Simulation summary

FeSn3Se [No. 221] / DFT-r2SCAN / DOS-weighted average of E − E_VBM over occupied Se 4p states -1.60 eV
SrEuZnTe3 [Cmcm] / r2SCAN+rVV10 / DOS-weighted average of E − E_VBM over occupied Te 5s states -11.96 eV / Te 5p electron count per atom (filled states) 4.9 / DOS-weighted average of E − E_VBM over occupied Te 5p states -3.35 eV
Ag2TeSe2S [No. 9] / r2SCAN+rVV10 / DOS-weighted average of E − E_VBM over occupied Se 4p states -3.22 eV / S 3p electron count per atom (filled states) 4.7 / DOS-weighted average of E − E_VBM over occupied S 3p states -3.54 eV
K2AgCeBr6 [No. 14] / r2SCAN+U / DOS-weighted average of E − E_VBM over occupied Ce 4f states -0.13 eV / Br 4p electron count per atom (filled states) 5.5 / DOS-weighted average of E − E_VBM over occupied Br 4p states -2.38 eV
Tl2Ni3PtSe6 [No. 164] / DFT-r2SCAN / DOS-weighted average of E − E_VBM over occupied Pt 5d states -3.79 eV / Se 4p electron count per atom (filled states) 4.4 / DOS-weighted average of E − E_VBM over occupied Se 4p states -3.37 eV
SrYAuTeSe2 [No. 63] / r2SCAN+rVV10 / DOS-weighted average of E − E_VBM over occupied Te 5p states -2.81 eV / Se 4p electron count per atom (filled states) 4.9 / DOS-weighted average of E − E_VBM over occupied Se 4p states -2.97 eV
MgInSb [No. 62] / r2SCAN+rVV10 / DOS-weighted average of E − E_VBM over occupied Sb 5p states -2.63 eV
Cs3TlBr6 [No. 14] / r2SCAN+rVV10 / DOS-weighted average of E − E_VBM over occupied Br 4p states -0.71 eV
RbLiAcCl5 [No. 15] / r2SCAN+rVV10 / DOS-weighted average of E − E_VBM over occupied Cl 3p states -0.75 eV
CsKPuBr6 [No. 9] / r2SCAN+U / DOS-weighted average of E − E_VBM over occupied Pu 5f states -1.67 eV / Br 4p electron count per atom (filled states) 5.4 / DOS-weighted average of E − E_VBM over occupied Br 4p states -1.16 eV
Ce(SH)2Br [No. 11] / DFT-r2SCAN / DOS-weighted average of E − E_VBM over occupied S 3p states -3.33 eV / Br 4p electron count per atom (filled states) 5.4 / DOS-weighted average of E − E_VBM over occupied Br 4p states -3.28 eV
Ga4SnTe7 [Pmn21] / r2SCAN+rVV10 / DOS-weighted average of E − E_VBM over occupied Sn 5p states -2.63 eV / Te 5s electron count per atom (filled states) 1.7 / DOS-weighted average of E − E_VBM over occupied Te 5s states -10.95 eV / Te 5p electron count per atom (filled states) 4.2 / DOS-weighted average of E − E_VBM over occupied Te 5p states -2.50 eV